Calculated properties

At the DFT-PBEsol level, Ta₃WB₄ [P1̄] shows a N(E) within ~0.4 eV of EF of 0.280 states/eV per atom and an energy relative to the ordered Cm structure of 2.025 meV atom⁻¹.
According to DFT-PBEsol, PdPtNi2Si4 [P1] has a N(E) within ~0.4 eV of EF of 0.305 states/eV per atom.
At the r²SCAN+rVV10 level, Ti₂ZrMoSe₈ [C2/m] (under biaxial strain of +1.5% in the (100) plane) shows a N(E) within ~0.4 eV of EF of 0.311 states/eV per atom, a spin polarization near the Fermi level of 58.57 %, a maximum atom-resolved spin moment of 1.657 Bohr magnetons, a strain energy of 4.020 meV atom⁻¹ and a half-trace of the in-plane stress tensor (compression negative) of 1.759 GPa.
At the DFT-r2SCAN level, Ir₂AlIn [P3̄m1] shows a N(E) within ~0.4 eV of EF of 0.386 states/eV per atom.
According to DFT-PBEsol, MoRuIrO₆ [P3̄m1] has a N(E) within ~0.4 eV of EF of 0.352 states/eV per atom and a spin polarization near the Fermi level of -23.13 %.
According to DFT-HSE06, WO2 [Pbcn] (on the lattice of TiO2) has a N(E) within ~0.4 eV of EF of 0.152 states/eV per atom.
According to r²SCAN+rVV10, Ti₂CoIrGe₂ [Pmc2₁] has a N(E) within ~0.4 eV of EF of 0.693 states/eV per atom.
According to DFT (LDA), Nb₂Pt₂Se₅Te₃ [P3m1] has a N(E) within ~0.4 eV of EF of 0.514 states/eV per atom.
According to DFT-PBEsol, MgSc₅Ni₃Au₃ [Imm2] (at the lattice parameters of MgSc₅Cu₃Ni₃) has a N(E) within ~0.4 eV of EF of 0.615 states/eV per atom.
According to BEEF-vdW, TaV₃B₄ [Cm] (Cm ordering) has a N(E) within ~0.4 eV of EF of 0.327 states/eV per atom.
According to r²SCAN+D3(BJ), 1T-tantalum(IV) sulfide has a N(E) within ~0.4 eV of EF of 0.459 states/eV per atom and an energy relative to the Fmm2 phase of 10.92 meV atom⁻¹.
At the r²SCAN+D3(BJ)-ATM+SOC level, AgAuCu₃In [P3̄m1] (100% unlike-species pairs, P3̄m1 ordering) shows a N(E) within ~0.4 eV of EF of 0.284 states/eV per atom and an energy relative to the ordered P3m1 structure of 4.394 meV atom⁻¹.